Calculated properties

At the r²SCAN level, LiSc2Si2 in P4/mbm, no. 127 shows an E_f of -0.65 eV per atom. At the r²SCAN+rVV10 level, Sr2Ca3Pb3 in P63/mcm, no. 193 shows an E_f of -0.64 eV per atom.